Within r2SCAN meta-GGA, Tl2Zn3RuF12 (R-3m) is found to have an electron mass parallel to the c-axis of 15 m0.

Within r2SCAN+rVV10, tetragonal Ba1 P1 Sc1 (No. 129) is found to have an unscreened free-carrier plasma energy ħω_p of 1.69 eV, a lowest principal unscreened plasma frequency of 1.53 eV, a lowest-energy plasmon of 8.88 eV, a solar absorptance αs (opaque) of 66 %, a T_vis of a 10 nm film of 59 % and an energy width ΔE of the hyperbolic window of 0.00 eV.

Within r2SCAN meta-GGA, orthorhombic Cd1 Li6 Tl5 (No. 71) is found to have a Drude plasma energy ħΩ_p of 7.38 eV, a root-mean-square Fermi velocity of 11.6 ×10⁵ m/s, a ρ0 × λ of 10.8 ×10⁻¹⁶ Ω m², a minimum plasma frequency of 7.17 eV, a largest principal value of ωp of 7.63 eV and a resistivity × MFP along the best axis of 10.3 ×10⁻¹⁶ Ω m².

Within r2SCAN+U, monoclinic Br8 Na2 Pu1 Tl1 (No. 10) is found to have a minimum thallium–bromine bond distance d_min of 2.67 Å, a minimum plutonium–bromine bond distance d_min of 2.82 Å and a minimum sodium–bromine bond distance d_min of 2.88 Å.